First-principles data

compound & space group & method & QTAIM atomic charge q(O) [e] \\
\hline
Li2PdO3 & C2/m & r2SCAN meta-GGA & -1.09 \\